DFT results

According to ωB97M-V//ωB97X-D3(BJ), gaseous TaF3 (name: tantalum trifluoride) has a Ta(5d) character of the hole left by vertical ionisation of 56 %, a Ta(6s) character of the hole left by vertical ionisation of 42 % and a hole-orbital RMS radius (vertical ionisation) of 1.5 angstrom.